Calculated properties

[r2SCAN] amorphous B0.5Sc0.5O0.91N0.39 on GaN (remark: a learned potential made the glass): density ρ of the insulating film = 2.723 g cm⁻³, ε_inf (insulator) = 3.532
[r2SCAN] Si channel with an a-Ge0.9Al0.1O1.67N0.19 dielectric (remark: a learned potential made the glass; this method failed its lab check): density ρ of the insulating film = 3.701 g cm⁻³, ε_inf (insulator) = 2.806
[r2SCAN] GaN channel with an a-Hf0.5In0.5O1.5N0.17 dielectric (remark: a learned potential made the glass): density ρ of the insulating film = 7.839 g cm⁻³, ε_inf (insulator) = 4.415
[r2SCAN] 4H-SiC channel with an a-B0.6Y0.4O1.5 dielectric (remark: a learned potential made the glass): density ρ of the insulating film = 3.385 g cm⁻³, ε_inf (insulator) = 2.825
[r2SCAN] GaN channel with an a-Si0.8Sm0.2O1.9 dielectric (remark: a learned potential made the glass): density ρ of the insulating film = 3.104 g cm⁻³, ε_inf (insulator) = 2.392
[r2SCAN] MoS2 monolayer channel with an a-Ge0.9Zr0.1O2 dielectric (remark: a learned potential made the glass; this method failed its lab check): density ρ of the insulating film = 3.614 g cm⁻³, ε_inf (insulator) = 2.650
[r2SCAN] amorphous Sr0.7P0.3O0.88N0.38 on GaN (remark: a learned potential made the glass): density ρ of the insulating film = 3.797 g cm⁻³, ε_inf (insulator) = 3.137
[r2SCAN] Ge channel with an a-SiSnO4 dielectric (remark: a learned potential made the glass; this method failed its lab check): density ρ of the insulating film = 3.737 g cm⁻³, ε_inf (insulator) = 2.690
[r2SCAN] InP channel with an a-SiZrO4 dielectric (remark: a learned potential made the glass; this method failed its lab check): density ρ of the insulating film = 3.390 g cm⁻³, ε_inf (insulator) = 2.972
[r2SCAN] Si channel with an a-SiO0.44N1.04 dielectric (remark: a learned potential made the glass; this method failed its lab check): density ρ of the insulating film = 2.609 g cm⁻³, ε_inf (insulator) = 3.225
[r2SCAN] amorphous Mg0.9Y0.1O1.05 on GaN (remark: a learned potential made the glass): density ρ of the insulating film = 3.203 g cm⁻³, ε_inf (insulator) = 3.020
[r2SCAN] MoS2 monolayer channel with an a-Mg0.6Zr0.4O1.4 dielectric (remark: a learned potential made the glass; this method failed its lab check): density ρ of the insulating film = 4.091 g cm⁻³, ε_inf (insulator) = 3.584
[r2SCAN] Ga2AsSb channel with an a-HfO2 dielectric (remark: a learned potential made the glass; this method failed its lab check): density ρ of the insulating film = 8.912 g cm⁻³, ε_inf (insulator) = 4.128
[r2SCAN] GaAs channel with an a-Si0.7Ca0.3O1.7 dielectric (remark: a learned potential made the glass; this method failed its lab check): density ρ of the insulating film = 2.400 g cm⁻³, ε_inf (insulator) = 2.329
[r2SCAN] 4H-SiC channel with an a-Ge0.8Ta0.2O2.1 dielectric (remark: a learned potential made the glass): density ρ of the insulating film = 4.219 g cm⁻³, ε_inf (insulator) = 2.756
[r2SCAN] GaN channel with an a-Si0.6Ca0.4O1.6 dielectric (remark: a learned potential made the glass): density ρ of the insulating film = 2.568 g cm⁻³, ε_inf (insulator) = 2.460